First-principles data

Within rev-vdW-DF2, the band of the twist of CH2 bonded to two C (mixed with the wag of CH2 bonded to two C; C-C stretch of CH2 bonded to two C; the higher in wavenumber of 2 such; 2 modes per cell) at the reacting site after the step Ru(chd)(CO)3 → Ru(chd)(CO)2* + CO (chd = 1,3-cyclohexadiene) on hydroxylated alpha-Al2O3 (0001) carrying 15.3 × 10¹⁴ bridging OH/cm² (1.4 nm² cell) (remark: such values missed their lab check in r2SCAN+rVV10; the product may have lower forms) is found to have a mean harmonic wavenumber weighted by IR intensity of 1234 cm⁻¹.

Within optB88-vdW//rev-vdW-DF2, MoF6(ads) → MoF5(ads) + F(ads) on Mo(110) at an O precoverage of 10.7 nm⁻² (1.12 nm² cell) (remark: the same calculation in rev-vdW-DF2 missed its lab check on clean surfaces' barriers; the layer rearranges into a higher form than its reference, and a lower one may exist; an adsorbed state may be short-lived; the layer has a lower arrangement that the search missed) is found to have a barrier height from the adsorbed reactant to the transition state of 0.31 eV.

An O atom (bonded to 1 In and 2 Ga; 3.46 Å from the defect) at interstitial H (charge +1; as a hydroxyl; nearest metals Zn at 2.3 Å, Zn at 2.5 Å, Ga at 2.7 Å, Ga at 3.0 Å and In at 3.0 Å) in a-InGaZnO4 (cooling rate 270 K/ps) was studied in LAK on r2SCAN geometries (remark: such values missed their lab check; a learned potential made the glass), where its oxygen-17 quadrupolar coupling C_Q equals 4.68 MHz.

Within RPBE//r2SCAN+rVV10, the reaction H* + H* → H2(g) (recombinative desorption) at two top atoms that face each other across a trough (Al-H and N-H) on otherwise clean AlN(10-10) surface (1.23 nm² cell) (remark: r2SCAN+rVV10 missed its lab check on barriers) is found to have an Ea of 1.11 eV, a barrier for the back reaction of the adsorbed products of 0.05 eV and an energetic span δE, max(Ej − Ei) with state j after state i, desorption included of 1.11 eV.